Calculated properties

1. Co2Si (space group Pnma): r²SCAN principal EFG component Vzz at the Si site 3.14 ×10²¹ V/m², asymmetry parameter of the electric field gradient at Si 0.16
2. Ru2FeLa2 (space group Immm, #71): r²SCAN principal EFG component Vzz at the La site 7.11 ×10²¹ V/m², asymmetry parameter of the electric field gradient at La 0.32, modulus of the lanthanum nuclear quadrupole coupling e²Qq/h 35.4 MHz, highest nuclear quadrupole resonance frequency of lanthanum 7.52 MHz, principal EFG component Vzz at the Fe site -3.73 ×10²¹ V/m², asymmetry parameter of the electric field gradient at Fe 0.46
3. SnHgRb2Br6 (space group R-3, #148): r²SCAN+rVV10 principal EFG component Vzz at the Br site 27.9 ×10²¹ V/m², asymmetry parameter of the electric field gradient at Br 0.02, modulus of the bromine nuclear quadrupole coupling e²Qq/h 208 MHz, highest nuclear quadrupole resonance frequency of bromine 104 MHz
4. V6GaSb (space group Pm-3): r²SCAN principal EFG component Vzz at the V site -1.88 ×10²¹ V/m², asymmetry parameter of the electric field gradient at V 0.54, modulus of the vanadium nuclear quadrupole coupling e²Qq/h 2.37 MHz, highest nuclear quadrupole resonance frequency of vanadium 0.493 MHz, principal EFG component Vzz at the Ga site -0.21 ×10²¹ V/m², asymmetry parameter of the electric field gradient at Ga 0.29
5. AlCuAu2 (space group Cm, #8): r²SCAN principal EFG component Vzz at the Cu site -2.34 ×10²¹ V/m², asymmetry parameter of the electric field gradient at Cu 0.68, modulus of the copper nuclear quadrupole coupling e²Qq/h 12.5 MHz, highest nuclear quadrupole resonance frequency of copper 6.69 MHz, principal EFG component Vzz at the Al site -0.49 ×10²¹ V/m², asymmetry parameter of the electric field gradient at Al 0.71
6. Ag2NaICl8 (space group P2/m, #10): r²SCAN+rVV10 principal EFG component Vzz at the I site -183 ×10²¹ V/m², asymmetry parameter of the electric field gradient at I 0.02, modulus of the iodine nuclear quadrupole coupling e²Qq/h 3040 MHz, highest nuclear quadrupole resonance frequency of iodine 912 MHz
7. Cu3BiSe3 (space group R-3, #148): r²SCAN principal EFG component Vzz at the Bi site 7.35 ×10²¹ V/m², asymmetry parameter of the electric field gradient at Bi 0.00, modulus of the bismuth nuclear quadrupole coupling e²Qq/h 75.0 MHz, highest nuclear quadrupole resonance frequency of bismuth 12.5 MHz, principal EFG component Vzz at the Cu site -2.71 ×10²¹ V/m², asymmetry parameter of the electric field gradient at Cu 0.90
8. Pu2PaCs2Se6 (space group C2/m, #12): r²SCAN+rVV10 principal EFG component Vzz at the Cs site -10.4 ×10²¹ V/m², asymmetry parameter of the electric field gradient at Cs 0.07, modulus of the cesium nuclear quadrupole coupling e²Qq/h 0.867 MHz, highest nuclear quadrupole resonance frequency of cesium 0.186 MHz